Computed values

Calculations on Al5GaPAs5 (P3m1, No. 156) with vdW-DF2 yield an electron effective mass of 0.12 m_0.
Calculations on TaCr2Mn (F-43m) (+2.4% biaxial strain in the (111) plane) with rSCAN yield a density of states within about 0.2 eV of the Fermi energy of 0.502 states/eV per atom and a mean Fermi speed of 2.359 10⁵ m/s.